When CaMgHg2Al2 [P-3m1] is calculated with DFT-r2SCAN, the E$_f$ is -0.27 eV per atom.
We ran MS-B86bl on MgHg3SeSTe2 [Cm] and found that its E$_f$ is -0.43 eV per atom.
We ran rev-vdW-DF2 on SnCa$_3$O$_5$ [I4/mcm] (remark: doubtful: it includes the strain energy of another functional's geometry) and found that its E$_f$ is -2.52 eV per atom.
When ordered Si$_{2.5}$Ge$_{0.5}$Sb$_4$ [Cc] is calculated with DFT-PBEsol, the E$_f$ is 0.29 eV per atom.
We ran DFT-HSE06 on Zn$_5$Hg$_2$S$_4$Se$_3$ [R3m] and found that its E$_f$ is -0.68 eV per atom.
We ran DFT-PBEsol on Cd3ZnTe2Se2 [Cm] (P1 order with 50% unlike pairs) and found that its E$_f$ is -0.47 eV per atom.
We ran MACE-MPA-0 (machine-learned potential) on Al$_2$Fe$_3$B$_2$ [Cmmm] and found that its E$_f$ is -0.38 eV per atom.
We ran DFT (LDA) on Mn3Fe2Ni2 [R3m] (remark: doubtful: it includes the strain energy of another functional's geometry) and found that its E$_f$ is 0.00 eV per atom.
When Lu2CN2O2 [P-3m1] is calculated with DFT-r2SCAN, the E$_f$ is -2.39 eV per atom.
When GaV$_6$N [R$\bar{3}$] is calculated with DFT-PBEsol, the E$_f$ is -0.43 eV per atom.
We ran SevenNet-0 (machine-learned potential) on ScZr$_2$Mg$_2$ [I4/mmm] (remark: doubtful: it relaxed to a cell whose proportions differ from the given one's by over 8%) and found that its E$_f$ is 0.06 eV per atom.
When MoMn3Te4 [P-43m] is calculated with DFT-r2SCAN (remark: doubtful), the E$_f$ is -0.35 eV per atom.